Task: estimate the r²SCAN+rVV10 result for Pb3O2Se (space group Cmcm).
Answer: crystallographic density D_x 8.58 g/cc, formation energy ΔE_cp relative to the most competing phases 62 meV/atom and cohesive energy E_c 3.96 eV atom⁻¹

Task: estimate the r²SCAN+U result for iron(II) pyroborate (space group P-1).
Answer: crystallographic density D_x 3.88 g/cc and formation energy ΔE_cp relative to the most competing phases 8 meV/atom